When a 2D sheet of GeSb$_{2}$S$_{2}$Te$_{2}$ (+0.8% biaxial strain in its plane) is calculated with r²SCAN, the conduction-band effective mass is 0.13 m_0. We ran PBEsol on orthorhombic lead zirconate (Amm2, orthorhombic) (+1% uniaxial strain along [010]) and found that its conduction-band effective mass is 0.33 m_0. We ran r²SCAN on vacancy-ordered double perovskite potassium hexabromostannate (Fm$\bar{3}$m, cubic) (+1.6% biaxial strain in the (001) plane) and found that its conduction-band effective mass is 0.35 m_0. We ran PBE+D3 on orthorhombic SnGe$_{3}$O$_{8}$ (Cmmm, orthorhombic) (+2.4% uniaxial strain along [010]) and found that its conduction-band effective mass is 0.21 m_0. We ran TASK on monoclinic InAlS$_{3}$ (Cm, monoclinic) (-2% uniaxial strain along [010]) and found that its conduction-band effective mass is 0.43 m_0. When monoclinic Ge$_{2}$SiN$_{4}$ (Cc, monoclinic) (-1.5% biaxial strain in the (001) plane, other dimensions held) is calculated with PBEsol, the conduction-band effective mass is 0.32 m_0. When hexagonal InAlN$_{2}$ (P$\bar{6}$m2, hexagonal) is calculated with r²SCAN, the conduction-band effective mass is 0.16 m_0. We ran PBE on rhombohedral Ga$_{2}$Al$_{3}$As$_{5}$ (R3m, rhombohedral) (-3% biaxial strain in the (10-10) plane) and found that its conduction-band effective mass is 0.08 m_0.